Calculated properties

With r2SCAN+rVV10, we obtain for an YCo<sub>5</sub> (0001) (P6/mmm)/SiO<sub>2</sub> (101) (I-42d) stack (remark: this method failed a lab check: work of separation) a work of separation of 1.79 J/m². Calculations on the Mössbauer signal from 193Ir nuclei in CaAgIrF<sub>6</sub> (P-31c, trigonal) with r2SCAN yield a quadrupole splitting (Ir) of -0.66 mm/s, a field gradient Vzz (Ir) of -4.25 ×10²¹ V/m² and a field gradient's asymmetry (Ir) of 0.00. With r2SCAN, we obtain for a neutral vacant Au site in HfRhPdAu (Pmmm, orthorhombic) (Au-rich conditions) (remark: ends as Pd on Au's site beside a vacancy of Pd) a change of net moment of 0.0 μB. With r2SCAN+rVV10, we obtain for La<sub>3</sub>AuSiSe<sub>7</sub> (P6<sub>3</sub>, hexagonal) a field gradient Vzz (Au) of 34.7 ×10²¹ V/m² and a field gradient's asymmetry (Au) of 0.00. Calculations on InCrF3 (P-1) with r2SCAN + spin-orbit coupling yield an orbital moments (spins along [1 0.29 −0.33], Cr) of -0.030 μB and an orbital moments (spins along [0.46 −0.31 1], Cr) of -0.019 μB. With r2SCAN, we obtain for the Mössbauer signal from 197Au nuclei in Sc<sub>4</sub>Cu<sub>3</sub>Au<sub>2</sub> (C2/m, monoclinic) a quadrupole splitting (Au) of 1.00 mm/s, a field gradient Vzz (Au) of 9.27 ×10²¹ V/m² and a field gradient's asymmetry (Au) of 0.33. With r2SCAN, we obtain for Fr<sub>2</sub>K(CO<sub>3</sub>)<sub>2</sub> (C2/m, monoclinic) a mean field temperature of 135 K, a Curie Weiss temperature of 135 K, a magnon bandwidth of 624 meV, a spin wave stiffness of 83 meV Å² and an exchange stiffness of 0.16 pJ/m. With r2SCAN, we obtain for Sc<sub>8</sub>C<sub>3</sub>NS<sub>3</sub> (R-3m, rhombohedral) an electrons outside the atoms per formula unit of 0.30.